Simulation summary

- amorphous Ti33Pb28Nb20Si19 oxide: r²SCAN+rVV10 (remark: a learned potential made the glass; the cells have voids) density 5.02 g/cm³
- amorphous As$_{0.37}$Te$_{0.63}$: r²SCAN+rVV10 (remark: a learned potential made the glass) density 5.39 g/cm³